Calculated properties

compound; symmetry; theory; ρ_calc [g/cm³]; energy relative to the most stable decomposition products [meV atom⁻¹]
Bi2Sn2S5; P-3m1, no. 164; rev-vdW-DF2; 5.90; 27